Relaxed structures from a DFT study of these cases:
- an O vacancy with added NH near the interface of monoclinic HfO2(001) on amorphous SiO2
- an O vacancy near the interface of monoclinic HfO2(001) on amorphous SiO2

They can include metastable forms and reference structures, such as a clean host or a free molecule. Learned potentials proposed many of the starting structures, and made any amorphous part.

A periodic cell (HHf50NO177Si39, charge +2), relaxed in r2SCAN:
268
Lattice="11.4649 0 0 0.1224 11.5557 0 0 0 26.6217" pbc="T T T"
O 10.515 1.828 0.105
O 0.531 4.083 0.056
O 2.903 8.642 0.111
O 7.958 8.818 0.095
O 3.476 11.33 0.075
O 1.185 6.741 0.21
O 6.203 4.151 0.282
O 2.814 2.299 0.514
O 9.662 5.314 0.504
O 0.607 9.323 0.505
O 7.475 0.266 0.619
Hf 5.689 11.403 0.682
O 5.444 6.992 0.79
Hf 3.526 6.786 1.034
Hf 10.016 9.014 0.978
Hf 0.808 2.241 1.211
Hf 7.806 4.495 1.235
Hf 9.167 0.783 1.398
Hf 4.759 3.19 1.372
Hf 2.438 10.117 1.545
Hf 0.145 5.577 1.579
Hf 6.848 7.98 1.66
O 1.219 0.32 1.765
O 8.342 2.686 1.797
O 3.65 4.883 1.756
O 5.895 9.728 1.882
O 10.67 7.361 2.005
O 5.514 1.452 2.352
O 10.168 10.691 2.405
O 0.949 3.784 2.54
O 7.783 6.172 2.453
O 3.33 8.376 2.579
O 10.846 1.756 2.735
O 8.64 8.675 2.718
O 6.337 4.03 2.812
O 1.746 6.29 2.781
O 3.906 10.983 2.756
O 3.597 2.863 3.232
O 10.351 5.12 3.218
O 8.176 0.565 3.277
O 1.286 9.751 3.269
O 5.933 7.597 3.493
Hf 0.256 0.017 3.65
Hf 7.188 2.305 3.677
Hf 2.667 4.624 3.687
Hf 9.533 6.985 3.71
Hf 4.888 9.367 3.738
Hf 4.019 1.064 4.02
Hf 10.904 3.362 4.147
Hf 1.812 7.946 4.122
Hf 8.718 10.315 4.091
Hf 6.364 5.7 4.159
O 1.982 0.812 4.393
O 8.899 3.042 4.509
O 4.364 5.422 4.458
O 6.705 10.043 4.459
O 11.27 7.562 4.567
O 5.913 1.336 5.03
O 10.597 10.568 5.046
O 1.353 3.653 5.09
O 8.264 5.949 5.107
O 3.693 8.269 5.153
O 11.196 1.489 5.337
O 4.421 10.745 5.337
O 6.65 3.809 5.378
O 2.104 6.101 5.393
O 9 8.411 5.38
O 3.646 2.057 5.906
O 10.544 4.424 5.941
O 1.413 8.988 5.914
O 8.333 11.339 5.92
O 6.004 6.626 6.045
Hf 1.643 1.763 6.271
Hf 8.531 4.087 6.335
Hf 10.903 8.65 6.339
Hf 6.338 10.986 6.28
Hf 3.975 6.399 6.351
Hf 9.957 0.439 6.707
Hf 5.371 2.779 6.695
Hf 3.155 9.679 6.724
Hf 0.818 5.1 6.761
Hf 7.741 7.379 6.779
O 2.163 11.457 7.01
O 4.41 4.563 7.102
O 6.788 9.17 7.119
O 9.061 2.281 7.161
O 11.383 6.902 7.256
O 10.934 10.306 7.638
O 6.284 1.079 7.653
O 1.696 3.394 7.688
O 8.625 5.694 7.753
O 4.055 7.992 7.761
O 4.841 10.552 7.92
O 0.155 1.318 7.957
O 7.08 3.657 7.988
O 2.492 5.963 8.018
O 9.4 8.222 8.067
O 8.872 0.105 8.534
O 4.358 2.478 8.533
O 2.055 9.333 8.504
O 11.189 4.749 8.603
O 6.718 7.086 8.677
Hf 7.983 1.916 8.906
Hf 3.399 4.266 8.932
Hf 5.714 8.85 8.947
Hf 1.144 11.135 8.856
Hf 10.298 6.562 9.08
Hf 4.816 0.629 9.233
Hf 0.217 2.945 9.331
Hf 7.183 5.258 9.4
Hf 2.553 7.583 9.435
Hf 9.409 9.854 9.368
O 2.79 0.331 9.579
O 5.168 4.967 9.813
O 7.417 9.572 9.792
O 9.714 2.394 9.941
O 0.573 7.147 9.991
O 11.277 10.212 10.193
O 6.676 0.884 10.264
O 2.082 3.247 10.251
O 9.036 5.446 10.367
O 4.463 7.804 10.38
O 7.424 3.363 10.537
O 5.142 10.293 10.54
O 0.566 1.093 10.562
O 2.896 5.659 10.594
O 9.77 8.012 10.82
O 4.421 1.658 11.021
O 2.137 8.879 11.094
O 11.307 3.945 11.211
O 9.004 10.971 11.183
Hf 2.483 1.322 11.383
O 6.794 6.217 11.498
Hf 9.287 3.714 11.605
Hf 4.791 5.994 11.572
Hf 7.062 10.524 11.649
Hf 10.601 0.206 11.695
Hf 6.203 2.276 11.787
Hf 0.21 8.309 11.75
Hf 3.828 9.56 11.927
Hf 1.591 4.659 11.966
O 2.807 11.202 12.304
O 5.08 3.957 12.399
Hf 8.436 7.112 12.44
O 1.536 6.864 12.548
O 7.559 8.863 12.482
O 11.354 10.166 12.701
N 9.677 1.779 12.826
O 2.582 2.949 12.786
O 7.252 0.746 12.908
O 4.029 7.75 12.976
O 7.632 3.167 13.086
O 9.441 5.071 13.065
O 5.361 10.67 13.087
O 3.377 5.366 13.216
O 10.571 7.21 13.279
O 0.411 0.738 13.446
O 4.873 1.796 13.541
Si 4.024 3.311 13.498
O 0.529 4.815 13.623
Si 2.795 6.85 13.58
Si 8.229 1.8 13.758
Si 10.679 5.669 13.965
H 0.42 1.486 14.059
O 1.573 9.39 14.141
Si 4.949 0.257 14.212
Si 0.513 10.717 14.247
O 7.993 6.869 14.367
O 3.662 11.541 14.891
O 3.872 3.591 15.04
O 10.544 10.422 14.99
O 2.43 7.17 15.117
O 6.014 0.296 15.41
O 8.086 1.761 15.364
O 10.516 5.434 15.555
Si 1.803 8.6 15.571
O 1.254 11.446 15.601
Si 8.091 7.295 15.914
O 9.149 8.511 16.063
Si 2.744 11.119 16.141
Si 6.764 1.411 16.31
O 0.358 8.522 16.258
Si 10.446 9.412 16.254
O 6.646 7.743 16.435
O 2.826 9.517 16.417
O 5.855 2.742 16.537
Si 4.464 3.596 16.537
O 4.633 5.155 16.885
O 8.588 6.16 16.986
Si 10.087 5.573 17.124
O 3.092 0.331 17.456
O 3.315 2.957 17.466
O 4.412 7.719 17.638
O 10.347 10.261 17.6
O 7.115 0.751 17.73
O 11.178 6.562 17.808
Si 5.934 8.29 17.767
O 6.224 9.874 17.804
O 2.363 6.069 17.978
Si 3.971 6.187 17.954
O 10.082 4.29 18.146
Si 2.889 1.671 18.34
Si 6.954 11.014 18.701
O 1.34 1.729 18.767
Si 0.987 6.34 18.79
Si 10.009 10.529 19.148
O 6.48 7.696 19.184
O 8.395 10.591 19.32
O 4.658 5.769 19.36
O 10.628 0.339 19.563
O 3.892 1.621 19.584
Si 10.667 4.247 19.696
O 0.606 5.065 19.71
O 1.21 7.663 19.665
O 5.892 11.312 19.876
Si 0.289 1.416 19.967
O 10.65 9.343 20.048
Si 5.948 6.45 20.065
O 10.936 2.767 20.242
O 7.175 5.427 20.257
O 1.754 10.069 20.48
Si 4.748 0.747 20.633
Si 0.652 8.868 20.553
O 9.652 4.913 20.765
O 1.145 0.936 21.271
O 5.726 1.745 21.429
Si 8.203 5.018 21.438
O 5.407 6.861 21.545
O 3.764 11.51 21.542
Si 2.171 11.176 21.605
O 7.678 3.585 22.048
O 5.146 4.216 22.015
O 0.529 8.412 22.104
Si 6.181 3.002 22.308
Si 4.997 5.719 22.611
O 8.217 6.181 22.6
O 1.731 10.55 23.057
O 3.518 5.864 23.186
Si 0.759 9.284 23.437
O 6.056 2.456 23.844
O 5.986 5.827 23.891
Si 7.389 6.595 23.943
O 10.801 9.769 24.014
O 7.119 8.161 24.232
O 10.155 0.676 24.326
O 11.197 2.989 24.418
O 1.74 4.586 24.39
O 8.295 10.404 24.496
O 3.554 1.444 24.583
Si 3.221 5.146 24.605
O 1.373 8.355 24.605
O 10.767 5.531 24.745
Si 9.822 10.751 24.805
Si 4.844 2.429 24.883
O 4.188 3.897 24.986
Si 0.333 4.343 25.061
Si 11.101 1.606 25.197
O 8.188 6.029 25.244
Si 7.291 9.395 25.276
O 1.147 1.093 25.666
Si 9.711 6.224 25.745
O 5.971 10.196 25.725
O 3.397 6.183 25.789
Si 2.78 1.103 25.966
O 10.165 7.731 26.007
Si 1.408 8.222 26.197
O 5.265 1.829 26.356
O 9.964 10.77 26.436

A periodic cell (HHf50NO177Si39, charge +3, net moment 1 μB), relaxed in r2SCAN:
268
Lattice="11.4649 0 0 0.1224 11.5557 0 0 0 26.6217" pbc="T T T"
O 0.542 4.085 0.035
O 10.494 1.815 0.113
O 1.242 6.732 0.113
O 2.937 8.642 0.094
O 7.957 8.812 0.107
O 3.454 11.328 0.083
O 6.166 4.154 0.311
O 2.792 2.295 0.539
O 9.668 5.275 0.527
O 0.628 9.283 0.486
O 7.463 0.237 0.628
O 5.385 7.014 0.736
Hf 5.691 11.391 0.685
Hf 10.012 8.999 0.971
Hf 3.505 6.814 1.121
Hf 0.789 2.214 1.211
Hf 7.782 4.464 1.234
Hf 9.135 0.761 1.403
Hf 4.748 3.178 1.399
Hf 2.429 10.114 1.545
Hf 0.118 5.537 1.587
Hf 6.818 7.955 1.64
O 1.204 0.299 1.781
O 8.326 2.662 1.822
O 3.65 4.892 1.776
O 5.882 9.707 1.899
O 10.694 7.338 2.004
O 5.491 1.437 2.386
O 7.758 6.152 2.438
O 10.154 10.665 2.417
O 0.926 3.771 2.537
O 3.309 8.355 2.584
O 10.839 1.731 2.747
O 8.627 8.64 2.711
O 6.322 4.004 2.83
O 1.733 6.285 2.76
O 3.884 10.954 2.78
O 10.341 5.094 3.211
O 8.158 0.533 3.291
O 3.557 2.841 3.251
O 1.267 9.724 3.271
O 5.888 7.552 3.471
Hf 7.164 2.27 3.686
Hf 2.639 4.6 3.694
Hf 9.509 6.96 3.697
Hf 0.352 11.543 3.661
Hf 4.879 9.344 3.752
Hf 3.996 1.042 4.037
Hf 1.778 7.931 4.138
Hf 8.697 10.282 4.096
Hf 10.877 3.326 4.155
Hf 6.339 5.669 4.159
O 1.959 0.762 4.427
O 8.877 3.011 4.524
O 4.339 5.376 4.482
O 6.686 10.004 4.474
O 11.245 7.535 4.575
O 5.887 1.298 5.054
O 1.326 3.615 5.102
O 8.238 5.917 5.098
O 10.576 10.53 5.075
O 3.665 8.235 5.163
O 11.167 1.456 5.346
O 6.619 3.769 5.396
O 2.075 6.064 5.399
O 8.972 8.373 5.372
O 4.399 10.709 5.36
O 3.617 2.032 5.924
O 10.515 4.391 5.946
O 1.384 8.969 5.932
O 8.308 11.303 5.929
O 5.975 6.59 6.047
Hf 1.615 1.728 6.284
Hf 8.502 4.043 6.34
Hf 10.87 8.614 6.344
Hf 6.311 10.96 6.296
Hf 3.951 6.347 6.36
Hf 9.928 0.407 6.721
Hf 5.344 2.736 6.719
Hf 3.14 9.637 6.743
Hf 0.786 5.059 6.768
Hf 7.716 7.341 6.77
O 4.386 4.521 7.147
O 6.747 9.124 7.118
O 2.172 11.433 7.075
O 9.028 2.244 7.179
O 11.345 6.857 7.248
O 6.242 1.04 7.68
O 1.667 3.36 7.716
O 10.917 10.262 7.697
O 8.593 5.659 7.751
O 4.032 7.945 7.779
O 4.806 10.512 7.945
O 0.131 1.279 7.953
O 7.046 3.613 8
O 2.465 5.923 8.038
O 9.368 8.195 8.041
O 8.842 0.061 8.526
O 2.029 9.275 8.532
O 4.297 2.412 8.569
O 11.147 4.7 8.606
O 6.684 7.031 8.687
Hf 7.935 1.86 8.917
Hf 5.706 8.804 8.94
Hf 1.123 11.092 8.868
Hf 3.343 4.198 8.959
Hf 10.234 6.508 9.052
Hf 4.739 0.575 9.285
Hf 0.156 2.901 9.35
Hf 7.123 5.198 9.408
Hf 2.537 7.524 9.43
Hf 9.397 9.816 9.371
O 2.735 0.206 9.713
O 7.425 9.539 9.757
O 5.12 4.883 9.857
O 0.558 7.093 9.947
O 9.661 2.341 9.972
O 6.598 0.835 10.277
O 2.037 3.128 10.301
O 11.282 10.091 10.287
O 8.978 5.365 10.352
O 4.434 7.739 10.417
O 0.481 1.008 10.507
O 7.35 3.291 10.542
O 5.161 10.206 10.53
O 2.85 5.572 10.624
O 9.712 7.897 10.748
O 4.331 1.568 11.108
O 8.989 11.028 11.124
O 11.265 3.891 11.232
O 2.141 8.878 11.164
Hf 2.345 1.272 11.467
O 6.74 6.132 11.54
Hf 9.209 3.677 11.599
Hf 4.747 5.861 11.633
Hf 7.08 10.507 11.608
Hf 0.156 8.165 11.689
Hf 10.581 0.204 11.765
Hf 6.162 2.205 11.825
Hf 3.911 9.347 11.895
Hf 1.554 4.588 12.024
Hf 8.399 7.066 12.423
O 7.52 8.817 12.41
O 5.011 3.849 12.475
O 1.514 6.83 12.544
O 10.97 9.908 12.548
O 3.161 11.172 12.465
O 2.539 2.883 12.839
O 7.297 0.719 12.894
O 0.837 0.528 13.023
N 9.804 1.803 13.006
O 4.046 7.653 13.028
O 7.6 3.122 13.064
O 9.365 5.027 13.069
O 5.413 10.606 13.053
O 10.536 7.137 13.214
O 3.303 5.333 13.274
O 4.794 1.642 13.636
H 10.549 2.128 13.622
Si 3.986 3.144 13.566
O 0.463 4.78 13.646
Si 2.744 6.821 13.607
Si 8.252 1.788 13.749
Si 10.603 5.626 13.964
O 1.613 9.685 14.156
Si 5.014 0.101 14.283
O 8.063 6.96 14.375
Si 0.889 11.167 14.365
O 10.789 10.897 14.8
O 3.839 3.537 15.076
O 2.289 7.319 15.073
O 3.909 11.048 15.088
O 6.151 0.255 15.394
O 8.16 1.757 15.36
O 10.41 5.421 15.55
Si 1.604 8.722 15.513
O 8.928 9.137 15.553
O 1.462 0.305 15.653
Si 8.191 7.689 15.801
O 11.509 8.628 15.892
Si 10.343 9.772 15.943
Si 6.843 1.409 16.295
Si 2.873 11.092 16.315
O 6.731 7.888 16.427
O 5.926 2.739 16.453
Si 4.548 3.599 16.522
O 2.433 9.552 16.632
O 4.762 5.168 16.802
O 9.011 6.924 16.99
Si 10.242 5.885 17.101
O 10.315 10.474 17.376
O 3.462 2.977 17.524
O 3.348 0.318 17.564
O 0.13 6.622 17.591
O 4.521 7.725 17.639
O 7.15 0.803 17.747
Si 6.02 8.349 17.794
Si 4.166 6.165 17.942
O 6.226 9.943 17.86
O 2.586 5.972 18.082
O 10.001 4.708 18.22
Si 3.039 1.692 18.39
O 1.466 1.707 18.706
Si 7.005 11.07 18.728
Si 1.198 6.383 18.779
Si 10.082 10.602 18.98
O 6.589 7.75 19.202
O 4.919 5.714 19.297
O 8.478 10.618 19.254
O 10.702 0.39 19.456
O 1.405 7.731 19.625
O 3.99 1.704 19.673
Si 10.691 4.405 19.695
O 0.636 5.206 19.73
O 10.792 9.365 19.753
Si 0.346 1.488 19.863
O 5.984 11.374 19.94
O 10.985 2.856 19.994
Si 6.095 6.486 20.084
O 7.346 5.515 20.337
Si 0.744 8.945 20.434
O 1.809 10.176 20.426
Si 4.818 0.785 20.706
O 9.769 4.899 20.93
O 1.155 1.038 21.215
O 5.794 1.746 21.546
O 5.436 6.864 21.533
O 3.66 0.013 21.572
Si 8.302 5.046 21.551
Si 2.177 11.275 21.576
O 5.163 4.231 22.027
O 0.513 8.523 21.992
O 7.71 3.629 22.133
Si 6.215 3.042 22.379
Si 5.018 5.737 22.61
O 8.286 6.196 22.721
O 1.681 10.64 23.01
O 3.536 5.892 23.207
Si 0.74 9.342 23.362
O 6.058 2.549 23.929
O 5.985 5.834 23.906
Si 7.385 6.599 24.013
O 10.774 9.744 23.984
O 10.151 0.649 24.329
O 1.667 4.594 24.306
O 7.104 8.162 24.267
O 11.171 2.956 24.416
O 1.404 8.421 24.533
O 8.278 10.408 24.517
O 3.534 1.49 24.598
Si 3.142 5.12 24.564
O 10.7 5.491 24.74
Si 9.815 10.725 24.807
Si 4.823 2.466 24.932
O 4.132 3.938 25.042
Si 0.287 4.32 25.041
Si 11.084 1.58 25.207
Si 7.274 9.403 25.297
O 8.133 6.031 25.35
O 1.135 1.092 25.69
O 5.941 10.176 25.742
O 3.178 6.181 25.807
Si 9.686 6.195 25.775
Si 2.774 1.11 25.98
O 10.181 7.689 26.026
Si 1.459 8.265 26.122
O 5.228 1.827 26.389
O 9.988 10.735 26.435

A periodic cell (HHf50NO177Si39, charge +2), relaxed in r2SCAN:
268
Lattice="11.4649 0 0 0.1224 11.5557 0 0 0 26.6217" pbc="T T T"
O 0.542 4.086 0.049
O 10.506 1.83 0.099
O 2.882 8.647 0.104
O 7.942 8.829 0.114
O 3.469 11.326 0.09
O 1.173 6.745 0.189
O 6.155 4.148 0.282
O 2.793 2.29 0.523
O 9.652 5.286 0.534
O 0.582 9.318 0.495
O 7.45 0.263 0.627
Hf 5.658 11.395 0.708
O 5.422 6.979 0.792
Hf 3.5 6.781 1.018
Hf 9.994 9.004 0.981
Hf 0.789 2.231 1.216
Hf 7.769 4.485 1.232
Hf 9.151 0.777 1.401
Hf 4.72 3.183 1.396
Hf 0.131 5.572 1.582
Hf 2.411 10.104 1.555
Hf 6.824 7.969 1.671
O 1.196 0.31 1.775
O 8.303 2.672 1.784
O 3.611 4.879 1.754
O 5.866 9.713 1.888
O 10.647 7.351 2.004
O 5.482 1.434 2.365
O 10.141 10.678 2.403
O 0.921 3.77 2.544
O 7.757 6.153 2.456
O 3.3 8.356 2.577
O 10.814 1.742 2.732
O 8.614 8.658 2.72
O 6.303 4.013 2.811
O 1.714 6.279 2.79
O 3.879 10.964 2.766
O 3.563 2.847 3.244
O 10.342 5.113 3.23
O 8.154 0.553 3.282
O 1.259 9.733 3.278
O 5.905 7.575 3.499
Hf 0.22 -0.001 3.658
Hf 7.148 2.284 3.686
Hf 2.627 4.61 3.701
Hf 9.503 6.966 3.713
Hf 4.851 9.343 3.752
Hf 3.982 1.043 4.038
Hf 1.782 7.928 4.138
Hf 8.678 10.294 4.098
Hf 10.869 3.345 4.154
Hf 6.33 5.676 4.171
O 1.947 0.781 4.407
O 8.861 3.038 4.491
O 4.331 5.392 4.469
O 6.665 10.027 4.458
O 11.24 7.553 4.563
O 5.878 1.307 5.038
O 1.321 3.626 5.101
O 8.233 5.922 5.114
O 10.561 10.543 5.051
O 3.661 8.242 5.165
O 11.157 1.463 5.332
O 6.608 3.775 5.381
O 2.07 6.07 5.407
O 8.959 8.38 5.372
O 4.381 10.718 5.351
O 3.606 2.03 5.917
O 1.378 8.957 5.941
O 8.291 11.291 5.93
O 10.507 4.373 5.96
O 5.969 6.581 6.057
Hf 1.601 1.732 6.286
Hf 8.488 4.052 6.344
Hf 10.859 8.614 6.343
Hf 6.293 10.955 6.3
Hf 3.94 6.351 6.373
Hf 9.915 0.413 6.709
Hf 5.333 2.742 6.716
Hf 0.781 5.055 6.783
Hf 7.713 7.338 6.788
Hf 3.127 9.648 6.751
O 2.14 11.432 7.038
O 8.976 2.23 7.126
O 4.371 4.522 7.133
O 6.727 9.116 7.107
O 11.325 6.848 7.231
O 6.224 1.039 7.664
O 1.663 3.348 7.713
O 10.895 10.271 7.653
O 8.586 5.645 7.772
O 4.018 7.944 7.776
O 0.107 1.29 7.946
O 4.793 10.511 7.938
O 7.025 3.622 7.995
O 2.455 5.914 8.041
O 9.364 8.191 8.032
O 8.844 0.08 8.526
O 2.035 9.297 8.545
O 4.298 2.426 8.55
O 11.163 4.705 8.626
O 6.68 7.031 8.694
Hf 7.922 1.871 8.904
Hf 5.682 8.799 8.947
Hf 1.096 11.115 8.872
Hf 3.335 4.196 8.967
Hf 10.243 6.511 9.065
Hf 4.721 0.588 9.284
Hf 0.164 2.89 9.371
Hf 7.11 5.199 9.436
Hf 2.509 7.528 9.445
Hf 9.404 9.827 9.352
O 2.72 0.254 9.653
O 7.415 9.541 9.728
O 9.641 2.451 9.87
O 5.099 4.886 9.864
O 0.537 7.106 9.925
O 11.292 10.095 10.213
O 6.607 0.829 10.265
O 2.038 3.158 10.303
O 8.966 5.418 10.42
O 4.433 7.731 10.412
O 0.473 0.982 10.538
O 7.343 3.29 10.54
O 5.16 10.22 10.519
O 2.832 5.592 10.639
O 9.689 7.937 10.73
O 4.329 1.597 11.081
O 8.994 10.972 11.134
O 2.13 8.802 11.161
O 11.266 3.871 11.266
Hf 2.334 1.195 11.512
O 6.716 6.096 11.531
Hf 9.216 3.621 11.606
Hf 4.72 5.886 11.65
Hf 7.079 10.5 11.593
Hf 0.108 8.266 11.709
Hf 6.148 2.199 11.811
Hf 10.771 11.533 11.833
Hf 3.922 9.415 11.921
Hf 1.585 4.563 12.004
Hf 8.431 7.007 12.329
O 7.513 8.746 12.317
O 3.067 11.099 12.318
O 4.992 3.832 12.503
O 1.486 6.92 12.585
O 11.007 9.837 12.73
O 2.533 2.863 12.841
O 7.263 0.699 12.882
N 9.765 1.74 12.924
O 4.047 7.674 13.039
O 0.766 0.619 13.127
O 7.589 3.097 13.058
O 9.362 4.961 13.101
O 5.494 10.509 13.084
O 10.499 7.09 13.159
O 3.272 5.372 13.273
H 10.546 2.018 13.515
O 4.773 1.565 13.62
Si 3.986 3.065 13.563
O 0.509 4.846 13.637
Si 2.741 6.868 13.63
Si 8.249 1.754 13.721
Si 10.599 5.617 13.945
Si 5.054 0.026 14.271
O 8.08 6.986 14.319
O 1.63 9.784 14.258
Si 0.889 11.259 14.463
O 3.831 3.485 15.066
O 2.3 7.376 15.099
O 3.966 10.949 15.09
O 10.842 11.047 15.054
O 8.162 1.747 15.339
O 6.165 0.241 15.402
O 10.433 5.407 15.536
O 8.962 9.165 15.509
Si 1.607 8.779 15.555
O 1.591 0.409 15.681
Si 8.23 7.72 15.749
O 11.512 8.646 15.931
Si 10.357 9.803 15.997
Si 6.855 1.401 16.287
Si 2.94 11.1 16.321
O 6.767 7.897 16.381
O 5.928 2.728 16.456
Si 4.544 3.582 16.506
O 2.428 9.593 16.703
O 4.74 5.162 16.75
O 9.043 6.939 16.938
Si 10.264 5.891 17.079
O 3.467 2.987 17.538
O 10.225 10.352 17.49
O 3.464 0.33 17.557
O 0.158 6.611 17.575
O 4.57 7.717 17.621
O 7.169 0.798 17.747
Si 6.073 8.335 17.764
Si 4.196 6.16 17.913
O 6.285 9.924 17.858
O 2.618 6.003 18.111
O 10.008 4.727 18.214
Si 3.068 1.68 18.385
O 1.491 1.629 18.692
Si 7.004 11.078 18.739
Si 1.212 6.392 18.778
Si 10.045 10.582 19.071
O 4.986 5.673 19.237
O 6.656 7.708 19.157
O 8.446 10.661 19.367
O 10.703 0.373 19.478
O 1.369 7.74 19.635
O 3.975 1.732 19.702
Si 10.714 4.4 19.677
O 0.656 5.203 19.718
Si 0.364 1.463 19.851
O 11.022 2.848 19.944
O 10.746 9.366 19.887
O 5.928 11.364 19.907
Si 6.147 6.451 20.039
O 7.393 5.481 20.321
Si 0.729 8.935 20.485
O 1.798 10.164 20.458
Si 4.807 0.788 20.708
O 9.805 4.869 20.934
O 1.157 1.034 21.223
O 5.827 1.718 21.535
O 5.468 6.838 21.475
O 3.657 0.017 21.586
Si 8.335 5.024 21.55
Si 2.174 11.27 21.597
O 5.21 4.207 21.985
O 0.54 8.495 22.041
O 7.746 3.607 22.137
Si 6.246 3.018 22.367
Si 5.034 5.716 22.556
O 8.306 6.186 22.711
O 1.689 10.634 23.036
O 3.55 5.858 23.126
Si 0.745 9.338 23.4
O 6.076 2.519 23.914
O 5.994 5.83 23.86
Si 7.391 6.593 23.997
O 10.774 9.78 23.988
O 10.141 0.685 24.329
O 7.111 8.158 24.268
O 11.251 2.976 24.41
O 1.704 4.696 24.358
O 8.274 10.411 24.503
O 3.557 1.446 24.598
Si 3.213 5.184 24.562
O 1.359 8.406 24.578
O 10.698 5.489 24.756
Si 9.805 10.758 24.799
Si 4.828 2.455 24.907
O 4.132 3.907 24.97
Si 0.329 4.354 25.057
Si 11.105 1.602 25.196
O 8.127 6.017 25.337
Si 7.277 9.404 25.296
O 1.141 1.065 25.672
O 3.405 6.222 25.748
O 5.954 10.202 25.739
Si 9.677 6.198 25.778
Si 2.772 1.095 25.974
O 10.136 7.708 26.012
Si 1.392 8.232 26.172
O 5.238 1.842 26.381
O 9.947 10.767 26.433
